[PBE] monoclinic ReSi4Ta(100) (#12), 7.9 Å slab: mean distance to the nearest neighbour = 2.539 Å, distance between the film's outermost nuclei = 6.769 Å, shortest distance between two atoms = 2.490 Å